Calculations on Sn(NMe2)4 adsorbed on fluorinated monoclinic HfO2(001), with 7.6 bridging F per nm² (molecular adsorption, coverage 0.95 nm⁻²) with ωB97M-V//r²SCAN+rVV10 (remark: not checked against measurements; one of several forms of this termination; the surface is metastable, as it has a lower form) yield a ΔE<sub>ads</sub> (negative means binding) of -3.18 eV.

With r²SCAN+rVV10//rev-vdW-DF2, we obtain for Al(CH3CH(CH2)CH3)(EtCp) adsorbed on Al/Co-terminated CoAl(110) (remark: the same calculation in rev-vdW-DF2 missed its lab check; the program warned about an electronic state; the slab's lower magnetic state isn't used) an E<sub>f</sub> [reference phases: Al(s), CH<sub>4</sub>(g), H<sub>2</sub>(g)] of 7.24 eV.

With LAK + Landauer transport, we obtain for MnP-type NiSi(010) with 3.5 O/nm² at its interface with another MnP-type NiSi(010) (layers listed bottom to top, close-packed directions aligned) (remark: the same calculation in r2SCAN missed its lab check on sharp joins of pure metals; an idealized interface; a lower structure may exist) a RA of 1.33 fΩ m², an average probability of electron reflection of 42.4 % and a G/A (Landauer) of 0.3195 ×10¹⁵ S/m².

Calculations on the (111) intrinsic stacking fault in Ru (Fm-3m, #225) (ε<sub>∥</sub> = −2% (biaxial, in-plane, tension positive)) with PBEsol on r²SCAN geometries (remark: not checked against measurements) yield a fault energy per unit area of -435 mJ/m².

With r²SCAN+rVV10, we obtain for the reaction GaH(g) → GaH* (adsorption of a growth species) on H-terminated GaN(0001) (θ_H = 0.75 ML, cell area 1.05 nm²) (remark: not checked against measurements) an energy change on adsorption ΔE of -2.51 eV.

Calculations on the reaction [C2H3O2]* + Mo(CO)6 → [C2H3O2]Mo(CO)5* + CO at a full inhibitor layer of acetic acid (bound by AcOH + NH2* → C2H3O2* + NH3; 4.3 per nm²), less one molecule per cell, on NH<sub>2</sub>/NH-terminated amorphous Si<sub>3</sub>N<sub>4</sub> (4.3 NH<sub>2</sub>/nm², 4.3 NH/nm²) (surface cell area 1.16 nm², p = 10 Pa) with transition-state theory on HSE06-D3(BJ)//r²SCAN+rVV10 (remark: not checked against measurements; its edge-sharing tetrahedra may be unusually reactive; one patch of a glass that a learned potential made; the slab has a lower form; with estimated vibrations) yield a log10 of the net turnover frequency in s⁻¹ at 150 °C, neglecting competing reactions of -8.0, a log10 of the net turnover frequency in s⁻¹ at 250 °C, neglecting competing reactions of -6.4 and a log10 of the net turnover frequency in s⁻¹ at 350 °C, neglecting competing reactions of -5.3.

With GGA-PBEsol, we obtain for polar orthorhombic (Pca21) ZrO2 with Co on 3.12% of the cation sites and compensating vacancies on 1.56% of the O sites (stress-free, one quasi-random Zr31CoO63 cell, uniform polarization reversal through the tetragonal structure) (remark: the same calculation in r2SCAN+rVV10 missed its lab check; real films switch at far lower fields) a forward intrinsic coercive field (maximum-slope estimate from the switching path) of 8.7 MV/cm and an intrinsic E<sub>c</sub> from the steepest slope of the path (backward) of 6.9 MV/cm.

Calculations on the aqueous-phase oxidation of Si(SiH<sub>3</sub>)<sub>2</sub>(OH)-GeH<sub>3</sub> (a cluster representing SiGe) at the Si-Ge bond by the HO<sub>2</sub>⁻ ion (3 additional explicit water molecules, 1 M etchant, stepwise oxidation) with LC-ωPBE-D3(BJ)/SMD//B3LYP-D4 (remark: this method missed its lab check; in ωB97M-V/SMD it lies below a neighboring minimum, so is no barrier from that side) yield a G(TS1) − G(separated reactants) for Si–O formation at 25 °C of 26.3 kJ mol⁻¹.